1T-CdI2 bilayer in the AA (AbC AbC) configuration, sites lettered from the bottom, anions in capitals | optB86b-vdW (remark: not checked against measurements; sensitive to the choice of valence shells) | interlayer spacing d (between the facing atomic planes): 3.415 Å
hydroxylated (101) face of α-cristobalite (SiO2) bearing 4.9 Q³ silanols per nm², etch step (*O)Si(CH3)3 + HF(g) + H2O(g) → *OH + H2O(g) + SiF(CH3)3(g) (HF breaking the last Si-O back bond, with H2O as the proton's relay), 1.63 nm² cell | HSE06-D3(BJ)//r2SCAN+rVV10 | computed Eg of the thin slab before reaction, surface states included: 6.76 eV | slab HOMO energy vs. vacuum before the reaction step: -7.98 eV | E_LUMO − E_vac of the slab before reaction: -1.21 eV | computed thin-slab band gap including surface states at the transition state: 5.45 eV | computed thin-slab band gap including surface states after the reaction step and removal of any gaseous product: 7.76 eV | vacuum-aligned highest occupied level of the product slab, free of gaseous products: -9.22 eV
ZrSi2 (Cmcm), interstitial Zr | DFT (r2SCAN) (remark: not checked against measurements; a lower path may exist) | activation volume for migration along the a axis: -9.3 Å^3 | ν0 (Vineyard), a-axis hop: 110 THz
Zr at the Ir(111)/TaN(0001) coincidence interface with Ta-terminated WC-type TaN, one solute atom per 1.02 nm², matched at 16:13 surface cells, rotated by 13.9°, TaN strained by 2.7% and 2.7% | RPBE (remark: the same calculation in r2SCAN missed its lab check; an idealized interface, with no sites tried inside the TaN; the conductor would break within itself first) | free-surface minus interface segregation energy per solute atom (Rice-Wang, negative = embrittling), with the solute on the Ir fracture surface: -0.49 eV
Ru diffusion along the Σ11 (113)[1-10] symmetric tilt grain boundary in fcc Cu | RPBE (remark: the same calculation in r2SCAN missed its lab check) | ΔE_seg (reference: most stable solute site in bulk Cu, negative = segregation favored): 0.04 eV
(-111) HfF4 surface, reaction Hf(NMe2)2* + F* + Ga(NMe2)3(g) → Hf(NMe2)3* + GaF(NMe2)2(g) at a top Hf atom (originally bonded to 6 F), 1.78 nm² cell | RPBE//r2SCAN+rVV10 (remark: not checked against measurements; a state may be metastable) | ΔE_rxn for the ligand-uptake step: 1.17 eV
3C-SiC (F-43m), Y on Si's site, charge +1, 2 unpaired electrons, no free-carrier scattering, 1e20 defects/cm³ | HSE06 (partly with r2SCAN force constants) + T-matrix and Boltzmann transport (remark: the same calculation in r2SCAN missed its lab check on dopants that give free carriers; the defect's scattering is probably a little low; leaves out scattering by the defect's spin or reorientation; from a small supercell, whose images affect the defect strongly) | average phonon-defect relaxation rate 1/τ at 2 THz, force-constant change only: 1.2 ns⁻¹ | average phonon-defect relaxation rate 1/τ at 3 THz, force-constant change only: 11 ns⁻¹ | average phonon-defect relaxation rate 1/τ at 4 THz, force-constant change only: 210 ns⁻¹ | average phonon-defect relaxation rate 1/τ at 6 THz, force-constant change only: 250 ns⁻¹ | average phonon-defect relaxation rate 1/τ at 8 THz, force-constant change only: 130 ns⁻¹ | average phonon-defect relaxation rate 1/τ at 12 THz, force-constant change only: 82 ns⁻¹
[Ru(NO3)(OH)3(H2O)2] (solvent: water), octahedral, triplet, ligand bound by 1 O; ligand, in any protonation state: nitrate | ωB97M-V/SMD//B3LYP-D4 with 12 explicit outer waters | net IAO charge on the outer-sphere waters: 0.15 e